First-principles data

| Formula | Method | Remark | Result |
|---|---|---|---|
| amorphous Hf70Sr19Zr11 oxide | r²SCAN with HSE06's shift | a learned potential made the glass | computed optical band gap (Tauc) 5.52 eV; refractive index at 633 nm 2.012 |
| Ge₂₅Sb₁₇Te₁₄Se₄₄ glass | DFT-r2SCAN | a learned potential made the glass | static k value 22.1 |
| 81.8SiO₂·10.5P₂O₅·7.7GeO₂ glass | r²SCAN with HSE06's shift | a learned potential made the glass | computed optical band gap (Tauc) 6.46 eV; refractive index at 633 nm 1.467 |
| amorphous Si45Se36Te19 | r²SCAN+rVV10 | a learned potential made the glass | mass per unit volume 3.548 g/cm^3; Young's modulus 24.8 GPa; average coordination number 2.90; bond length averaged over all bonds 2.377 angstrom; ΔE_form -0.166 eV atom⁻¹ |